Within r2SCAN meta-GGA, monoclinic HfO2 (at p = 4 GPa) is found to have a longest Hf–neighbour distance in the first coordination sphere of 2.214 Å and a relative change in volume ΔV/V0 of -2.104 %.